Computed values

DFT (r2SCAN) predicts that MgCd7O8 (#156) has a wavenumber of the lowest-lying optical phonon at the Brillouin zone centre (negative if imaginary) of 44.48 cm^-1, a lattice thermal conductivity at room temperature, averaged over x, y and z of 7.109 W/(m·K), an in-plane (⊥ c) lattice thermal conductivity at room temperature of 6.337 W/(m·K), a c-axis lattice thermal conductivity at room temperature of 8.652 W/(m·K) and an isotopically pure lattice thermal conductivity κ_pure at room temperature, averaged over x, y and z of 7.282 W/(m·K).

WC predicts that Mg4ZnGa (P4/mmm) (remark: doubtful) has an electronic density of states near the Fermi level (within about 0.2 eV) of 0.337 states/eV per atom.

SOGGA predicts that Co5SbTe2 (I4/mmm) (remark: doubtful: it includes the strain energy of another functional's geometry) has a formation energy per atom of -0.03 eV per atom.

DFT-PBEsol predicts that RbK2LaBr6 (#146) (+1% biaxial strain in the (0001) plane, other dimensions held) has an εs of 5.9.

HSE06+D3 predicts that AgBO2 (#15) has a unit-cell parameter a of 6.192 Å, a b of 8.382 Å, a c-axis lattice parameter of 4.028 Å, a density of 5.096 g/cm^3, an average nearest-neighbor distance of 1.646 Å and an interaxial angle β in the conventional cell of 110.1 deg.

EAM (force field) predicts that Ti2CuAg3 (#187) (+1.5% biaxial strain in the (11-20) plane, other dimensions held) (remark: without LO-TO splitting) has a maximum zone-center phonon frequency (no LO-TO splitting) of 267 cm^-1.

DFT-PBEsol gives Cd3Zn2SeTe4 (#160) a harmonic mean of the directional hole effective masses of 0.154 m_e, an arithmetic mean of the Voigt and Reuss shear moduli of 17.50 GPa, a VRH-averaged elastic modulus E of 46.60 GPa, a C11 of 72.55 GPa and a C12 of 33.26 GPa.

DFT (r2SCAN) predicts that CaSiTeO6 (#149) (remark: doubtful) has a harmonic mean of the directional hole effective masses of 3.994 m_e.